Computed values

compound & symmetry & case & functional & remark & result \\
\hline
Cu1 La2 N1 Pt1 & P4/mmm & - & optB86b-vdW & - & electronic DOS in a window of about ±0.2 eV centered on the Fermi energy 0.625 states/eV per atom \\
ordered BaS0.25Se0.75 & R-3m & at the lattice parameters of Pb4SSe3 & DFT (r2SCAN) & - & minimum optical phonon frequency ω_min at the Γ point (imaginary modes negative) 72.64 cm⁻¹ \\
CdBeSSe & P-4m2 & - & DFT (r2SCAN) & - & atomic volume 20.9 Å³/atom \\
TaCu3 & Fm-3m & - & rSCAN & - & atomic volume 13.0 Å³/atom \\
Rb4BeAs2 & R-3m & - & DFT-PBEsol & - & hole eff. mass (directional harmonic avg.) 1.653 m_0; Hill-averaged shear modulus GH 7.04 GPa; polycrystalline Young's modulus (Hill) 18.32 GPa; elastic constant C11 27.01 GPa; elastic constant C12 10.48 GPa \\
CsRb2BiF6 & R3 & - & DFT-PBEsol & without LO-TO splitting & highest optical phonon frequency at Γ 416 cm⁻¹ \\
C2 Nb1 Ti1 & Pmmn & - & r2SCAN+SOC & - & atomic volume 10.7 Å³/atom \\
Ti4MoIr3 & P4/mmm & - & BEEF-vdW & - & E_f -0.70 eV per atom \\
ordered Ta2.5Nb1.5Pt & Amm2 & - & DFT (r2SCAN) & - & E_f -0.24 eV per atom \\
Ni1 Pd1 Ti5 V1 & Pmm2 & ε_biax = +4.5% in the (100) plane & DFT-PBEsol & - & atomic volume 15.4 Å³/atom \\
Ag2 Cl2 Cs1 I1 & P21/m & - & hybrid DFT (HSE06) & - & E_f -1.07 eV per atom \\
BeSn4SSe4 & R3m & on the lattice of BeZn4SSe4 & DFT (r2SCAN) & - & mean NN distance 2.469 angstrom; mean distance between the tin site and the 4 closest atoms 2.646 angstrom \\
ordered Sn0.75Si0.25O2 & P3 & - & MACE-MPA-0+D3(BJ) (machine-learned potential) & doubtful: the cell and its end members may not have kept one structure & enthalpy of mixing ΔH_mix from the P6322 end members SiO2 and SnO2 14.06 meV/atom \\
orthorhombic stannous sulfide & Pnma & ε_biax = -2.25% in the (001) plane & DFT-PBEsol & doubtful: it relaxed to a cell whose proportions differ from the given one's by over 8% & energy relative to the unstrained structure 4.609 meV/atom; mean in-plane stress σ∥ (positive = tensile) -1.366 GPa \\
MoN2F4 & P-1 & +1.6% uniaxial strain along [100] & r2SCAN+rVV10 & - & atomic volume 15.8 Å³/atom \\
Mo1 Nb2 Rh1 Ru4 & P4/mmm & - & hybrid DFT (HSE06) & - & atomic volume 14.6 Å³/atom \\
Ba1 Mn2 O1 P2 & P4/mmm & - & SevenNet-l3i5 (machine-learned potential) & - & θD from elastic constants 339.1 K \\
Ge2 Pb1 Te3 & Cm & ε_biax = -1% in the (001) plane & hybrid DFT (HSE06) & - & theoretical electronic band gap 0.94 eV \\
ordered CaCdSi0.5Ge0.5 & Imma & - & HISS+SOC & - & enthalpy of mixing ΔH_mix from the P4/nmm end members CaCdGe and CaCdSi 0.247 meV/atom \\
In2 O5 Se1 Sr3 & P4/mmm & at the lattice parameters of Ba3In2O5Se & hybrid DFT (HSE06) & - & theoretical smallest valence-to-conduction band gap at the same k-point 1.041 eV \\
Cu2 Mo1 & I4/mmm & - & DFT (r2SCAN) & doubtful & phonon contribution to the basal-plane electrical resistivity at 300 K 9.143 μΩ cm; c-axis electron-phonon resistivity at 300 K 21.61 μΩ cm; electron-phonon coupling strength λ 0.494; electron mean free path at 300 K 6.881 nm \\
Al2 As4 Mg1 Sn1 & I-42m & - & DFT (r2SCAN) & - & atomic volume 25.1 Å³/atom \\
B20 cobalt monosilicide & P213 & - & PET-OMAD-S (machine-learned potential) & - & atomic volume 10.5 Å³/atom \\
Ga2 Po1 S4 & I4/m & - & optB88-vdW & - & θD from elastic constants 242.7 K \\
B6 Ga1 Hf2 & P6/mmm & - & LDA+SOC & - & electronic DOS in a window of about ±0.2 eV centered on the Fermi energy 0.186 states/eV per atom \\
Ga3 Ge2 Pd1 Sc3 & P-62m & - & BEEF-vdW & - & E_f -0.67 eV per atom \\
Lu2CrO6 & I-42m & - & DFT-PBEsol & - & elastic constant C13 109.5 GPa; elastic constant C33 222.8 GPa; elastic constant C44 25.25 GPa; VRH Poisson's ratio 0.370; aggregate compressional wave velocity VP 5.213 km/s; transverse elastic wave velocity in the polycrystal 2.369 km/s \\
Ga1 Rh1 Ru1 Zr1 & F-43m & - & DFT (LDA) & - & electronic DOS in a window of about ±0.2 eV centered on the Fermi energy 0.099 states/eV per atom \\
Rh2CdIn3 & Fmmm & - & MACE-MPA-0 (machine-learned potential) & - & Hill-averaged shear modulus GH 42.70 GPa; polycrystalline Young's modulus (Hill) 109.2 GPa; highest Γ-point phonon frequency of the simulation cell 206.8 cm⁻¹; enthalpy of mixing ΔH_mix from the I4/mcm end members RhIn2 and RhCd2 -15.96 meV/atom; VRH Poisson's ratio 0.279; aggregate compressional wave velocity VP 4.058 km/s \\
Al1 Cr1 F6 & R-3 & - & HSE12s & - & elastic constant C33 140.0 GPa; elastic constant C44 65.60 GPa; largest atomic spin magnetic moment 2.598 μB; VRH Poisson's ratio -0.004; aggregate compressional wave velocity VP 5.568 km/s; transverse elastic wave velocity in the polycrystal 3.945 km/s \\
tetragonal SiS2 & I-42d & +1.5% uniaxial strain along [110] & HSE12s & - & theoretical smallest valence-to-conduction band gap at the same k-point 4.455 eV \\
Al1 Cd1 In1 Se3 Te1 & P1 & +3.6% axial strain in the [100] direction & DFT (r2SCAN) & without LO-TO splitting & highest optical phonon frequency at Γ 349 cm⁻¹ \\